Simulation summary

- magnesium silver chloride (MgAgCl3) in #162: PBEsol shear modulus (Hill average) 6.35 GPa, Young's modulus (Hill average) 17.61 GPa, elastic constant C11 61.51 GPa, elastic constant C12 31.84 GPa, elastic constant C13 11.81 GPa
- gold aluminum phosphide (Au4AlP10) in #160, Vac_{Au}⁰ defect (4-fold site), 30-atom cell: r2SCAN density of states within about 0.4 eV of the Fermi level 0.246 states/eV per atom
- intermetallic Ni8In2Bi in #123, Ni_{In}⁰ defect, 44-atom cell: PBEsol density of states within about 0.4 eV of the Fermi level 1.086 states/eV per atom, spin polarisation near the Fermi level -14.94 %, net spin moment of the cell 4.057 μB, largest spin moment on one atom 0.599 μB
- (001)-oriented intermetallic TiAl12 surface in #204, 3.8 Å film: HSE06 density of states within about 0.2 eV of the Fermi level 0.465 states/eV per atom
- lithium manganese antimonide (LiMnSb) in #129, H_{i}⁰ defect, 24-atom cell: r2SCAN largest shift of a host atom 0.180 Å
- silver oxide (Ag3O4) in #14, (010)-oriented surface, 4.6 Å film: vdW-DF-C09 work function 6.59 eV
- Mg3YCu8 in Cm, neutral Mg-on-Cu antisite (site 4 of 4), 36-atom cell, from the pure elements: r2SCAN formation energy 0.50 eV
- SrAl2H2 in P-3m1, (11-20) surface, 13.5 Å film: PBEsol work function 3.79 eV